DFT results

Q: What does r²SCAN give for Na₂KBO₃ (space group Pmmn)?
A: The EFG Vzz (K) is -3.98 ×10²¹ V/m², the K-site field-gradient asymmetry parameter is 0.03, the magnitude of CQ(K) is 5.80 MHz, the frequency of the uppermost K NQR line is 2.90 MHz, the EFG Vzz (Na) is 0.84 ×10²¹ V/m² and the Na-site field-gradient asymmetry parameter is 0.54.

Task: estimate the r²SCAN result for Ga₂ZnPd₂Sc (space group P3̄m1).
Answer: EFG Vzz (Sc) -1.74 ×10²¹ V/m², Sc-site field-gradient asymmetry parameter 0.00, magnitude of CQ(Sc) 9.25 MHz, frequency of the uppermost Sc NQR line 1.98 MHz, EFG Vzz (Pd) 5.56 ×10²¹ V/m² and Pd-site field-gradient asymmetry parameter 0.00

Task: estimate the r²SCAN result for PdZr₄C₂ (space group Cmcm).
Answer: EFG Vzz (Pd) -15.0 ×10²¹ V/m², Pd-site field-gradient asymmetry parameter 0.51, magnitude of CQ(Pd) 240 MHz, frequency of the uppermost Pd NQR line 68.8 MHz, EFG Vzz (C) 0.29 ×10²¹ V/m² and C-site field-gradient asymmetry parameter 0.74

Task: estimate the r²SCAN+rVV10 result for ZrSiTe4 (space group Cmc21).
Answer: EFG Vzz (Zr) -5.57 ×10²¹ V/m², Zr-site field-gradient asymmetry parameter 0.09, magnitude of CQ(Zr) 23.7 MHz, frequency of the uppermost Zr NQR line 7.10 MHz, EFG Vzz (Si) -5.25 ×10²¹ V/m² and Si-site field-gradient asymmetry parameter 0.08

Task: estimate the r²SCAN result for Rh2Ga2Ge (space group P-3m1).
Answer: EFG Vzz (Ge) 14.3 ×10²¹ V/m², Ge-site field-gradient asymmetry parameter 0.00, magnitude of CQ(Ge) 67.8 MHz and frequency of the uppermost Ge NQR line 11.3 MHz

Q: What does r²SCAN give for Hf3ZrNi2 (space group Cmcm)?
A: The EFG Vzz (Zr) is -10.3 ×10²¹ V/m², the Zr-site field-gradient asymmetry parameter is 0.57, the magnitude of CQ(Zr) is 43.6 MHz, the frequency of the uppermost Zr NQR line is 12.4 MHz, the EFG Vzz (Ni) is -1.16 ×10²¹ V/m² and the Ni-site field-gradient asymmetry parameter is 0.22.

Task: estimate the r²SCAN result for FePa₂Th (space group Cmcm).
Answer: EFG Vzz (Th) -45.9 ×10²¹ V/m², Th-site field-gradient asymmetry parameter 0.38, magnitude of CQ(Th) 3455 MHz, frequency of the uppermost Th NQR line 1009 MHz, EFG Vzz (Fe) -5.72 ×10²¹ V/m² and Fe-site field-gradient asymmetry parameter 0.81

Task: estimate the r²SCAN result for Gd2Ti2O7 (space group C2/m).
Answer: EFG Vzz (Gd) 12.7 ×10²¹ V/m², Gd-site field-gradient asymmetry parameter 0.99, magnitude of CQ(Gd) 391 MHz, frequency of the uppermost Gd NQR line 225 MHz, EFG Vzz (Ti) 3.42 ×10²¹ V/m² and Ti-site field-gradient asymmetry parameter 0.35

Task: estimate the r²SCAN result for Al₄Ag₅Ca₂ (space group Fmmm).
Answer: EFG Vzz (Ca) 1.84 ×10²¹ V/m², Ca-site field-gradient asymmetry parameter 0.02, magnitude of CQ(Ca) 1.82 MHz, frequency of the uppermost Ca NQR line 0.390 MHz, EFG Vzz (Al) -2.33 ×10²¹ V/m² and Al-site field-gradient asymmetry parameter 0.26

Q: What does r²SCAN give for PbB2S4 (space group Cccm)?
A: The EFG Vzz (Pb) is 10.8 ×10²¹ V/m², the Pb-site field-gradient asymmetry parameter is 0.22, the EFG Vzz (B) is -0.076 ×10²¹ V/m², the B-site field-gradient asymmetry parameter is 0.31, the magnitude of CQ(B) is 0.074 MHz and the frequency of the uppermost B NQR line is 0.038 MHz.

Task: estimate the r²SCAN+U result for Ni₄Bi₃LaO₁₂ (space group P1).
Answer: EFG Vzz (La) 10.1 ×10²¹ V/m², La-site field-gradient asymmetry parameter 0.96, magnitude of CQ(La) 50.4 MHz and frequency of the uppermost La NQR line 9.73 MHz

Q: What does r²SCAN give for HgAgLi₃ (space group C2/c)?
A: The EFG Vzz (Ag) is 2.91 ×10²¹ V/m² and the Ag-site field-gradient asymmetry parameter is 0.32.

Task: estimate the r²SCAN result for chalcopyrite SnMgP₂.
Answer: EFG Vzz (P) -8.66 ×10²¹ V/m² and P-site field-gradient asymmetry parameter 0.75

Task: estimate the r²SCAN+rVV10 result for La₄S₂Br₃ (space group P3̄m1).
Answer: EFG Vzz (S) 0.60 ×10²¹ V/m², S-site field-gradient asymmetry parameter 0.00, magnitude of CQ(S) 1.01 MHz and frequency of the uppermost S NQR line 0.506 MHz

Task: estimate the r²SCAN result for Ga₇AgCa₂ (space group P4mm).
Answer: EFG Vzz (Ag) -8.07 ×10²¹ V/m² and Ag-site field-gradient asymmetry parameter 0.00

Task: estimate the r²SCAN result for Sc8AuGa2 (space group C2/m).
Answer: EFG Vzz (Ga) 3.70 ×10²¹ V/m², Ga-site field-gradient asymmetry parameter 0.71, magnitude of CQ(Ga) 15.3 MHz and frequency of the uppermost Ga NQR line 8.27 MHz

Q: What does r²SCAN+U give for YTiP₂O₈ (space group C2)?
A: The EFG Vzz (Y) is -8.60 ×10²¹ V/m², the Y-site field-gradient asymmetry parameter is 0.49, the EFG Vzz (Ti) is -4.02 ×10²¹ V/m², the Ti-site field-gradient asymmetry parameter is 0.66, the magnitude of CQ(Ti) is 24.0 MHz and the frequency of the uppermost Ti NQR line is 4.91 MHz.

Q: What does r²SCAN give for ZnCo₄Nb (space group F4̄3m)?
A: The EFG Vzz (Nb) is 0.00 ×10²¹ V/m², the EFG Vzz (Co) is -4.91 ×10²¹ V/m², the Co-site field-gradient asymmetry parameter is 0.00, the magnitude of CQ(Co) is 49.9 MHz, the frequency of the uppermost Co NQR line is 10.7 MHz and the EFG Vzz (Zn) is 0.00 ×10²¹ V/m².

Task: estimate the r²SCAN result for TaLa₃N₄ (space group Pmn2₁).
Answer: EFG Vzz (Ta) 25.4 ×10²¹ V/m², Ta-site field-gradient asymmetry parameter 0.11, magnitude of CQ(Ta) 1946 MHz and frequency of the uppermost Ta NQR line 417 MHz

Q: What does r²SCAN give for Au₇PdSr₂ (space group P4̄m2)?
A: The EFG Vzz (Sr) is 4.02 ×10²¹ V/m², the Sr-site field-gradient asymmetry parameter is 0.13, the magnitude of CQ(Sr) is 29.7 MHz, the frequency of the uppermost Sr NQR line is 4.94 MHz, the EFG Vzz (Pd) is 5.42 ×10²¹ V/m² and the Pd-site field-gradient asymmetry parameter is 0.00.

Task: estimate the r²SCAN result for Na3LiMo2O8·6H2O (space group R3c).
Answer: EFG Vzz (Na) 0.50 ×10²¹ V/m², Na-site field-gradient asymmetry parameter 0.72, magnitude of CQ(Na) 1.27 MHz, frequency of the uppermost Na NQR line 0.686 MHz, EFG Vzz (Li) 0.017 ×10²¹ V/m² and Li-site field-gradient asymmetry parameter 0.00

Task: estimate the r²SCAN result for LaRh2Al9 (space group P6/mmm).
Answer: EFG Vzz (La) -4.10 ×10²¹ V/m², La-site field-gradient asymmetry parameter 0.00, magnitude of CQ(La) 20.4 MHz, frequency of the uppermost La NQR line 4.37 MHz, EFG Vzz (Rh) -3.84 ×10²¹ V/m² and Rh-site field-gradient asymmetry parameter 0.00

Task: estimate the r²SCAN+rVV10 result for CuTe₂ (space group P3̄m1).
Answer: EFG Vzz (Cu) 0.35 ×10²¹ V/m², Cu-site field-gradient asymmetry parameter 0.00, magnitude of CQ(Cu) 1.85 MHz, frequency of the uppermost Cu NQR line 0.925 MHz, EFG Vzz (Te) 15.5 ×10²¹ V/m² and Te-site field-gradient asymmetry parameter 0.00

Q: What does r²SCAN+rVV10 give for C₃H₁₂Ag₂Br₂N₆S₃ (space group P2/c)?
A: The EFG Vzz (Ag) is -9.99 ×10²¹ V/m², the Ag-site field-gradient asymmetry parameter is 0.66, the EFG Vzz (Br) is 14.1 ×10²¹ V/m², the Br-site field-gradient asymmetry parameter is 0.50, the magnitude of CQ(Br) is 105 MHz and the frequency of the uppermost Br NQR line is 54.8 MHz.

Task: estimate the r²SCAN result for Sn₂Pd₂Mg₂Sr (space group R3̄m).
Answer: EFG Vzz (Sr) 0.12 ×10²¹ V/m², Sr-site field-gradient asymmetry parameter 0.00, magnitude of CQ(Sr) 0.905 MHz, frequency of the uppermost Sr NQR line 0.151 MHz, EFG Vzz (Mg) 0.88 ×10²¹ V/m² and Mg-site field-gradient asymmetry parameter 0.00

Task: estimate the r²SCAN result for AlZnF₅ (space group Immm).
Answer: EFG Vzz (Zn) -8.17 ×10²¹ V/m², Zn-site field-gradient asymmetry parameter 0.76, magnitude of CQ(Zn) 24.1 MHz, frequency of the uppermost Zn NQR line 6.63 MHz, EFG Vzz (Al) 0.33 ×10²¹ V/m² and Al-site field-gradient asymmetry parameter 0.68

Task: estimate the r²SCAN+rVV10 result for C₂₂H₁₇As (space group P2₁).
Answer: EFG Vzz (As) -24.4 ×10²¹ V/m², As-site field-gradient asymmetry parameter 0.08, magnitude of CQ(As) 184 MHz and frequency of the uppermost As NQR line 91.9 MHz

Task: estimate the r²SCAN+U result for TiV3(PO4)6 (space group R3).
Answer: EFG Vzz (Ti) 0.91 ×10²¹ V/m², Ti-site field-gradient asymmetry parameter 0.00, magnitude of CQ(Ti) 5.41 MHz and frequency of the uppermost Ti NQR line 1.16 MHz

Task: estimate the r²SCAN result for MnLi₇N₄ (space group P4₂/nmc).
Answer: EFG Vzz (Mn) 2.07 ×10²¹ V/m², Mn-site field-gradient asymmetry parameter 0.07, magnitude of CQ(Mn) 16.5 MHz, frequency of the uppermost Mn NQR line 4.95 MHz, EFG Vzz (N) 2.60 ×10²¹ V/m² and N-site field-gradient asymmetry parameter 0.52

Q: What does r²SCAN give for HfTiZn2 (space group P4/mmm)?
A: The EFG Vzz (Hf) is -1.06 ×10²¹ V/m², the Hf-site field-gradient asymmetry parameter is 0.00, the magnitude of CQ(Hf) is 86.0 MHz, the frequency of the uppermost Hf NQR line is 18.4 MHz, the EFG Vzz (Ti) is 0.00 ×10²¹ V/m² and the EFG Vzz (Zn) is -0.28 ×10²¹ V/m².

Task: estimate the r²SCAN result for CoNiSb (space group P4/nmm).
Answer: EFG Vzz (Ni) 2.82 ×10²¹ V/m², Ni-site field-gradient asymmetry parameter 0.09, magnitude of CQ(Ni) 11.0 MHz, frequency of the uppermost Ni NQR line 5.53 MHz, EFG Vzz (Co) -1.26 ×10²¹ V/m² and Co-site field-gradient asymmetry parameter 0.05

Task: estimate the r²SCAN result for alpha-AgF₂.
Answer: EFG Vzz (Ag) -13.1 ×10²¹ V/m², Ag-site field-gradient asymmetry parameter 0.09, EFG Vzz (F) 14.3 ×10²¹ V/m² and F-site field-gradient asymmetry parameter 0.54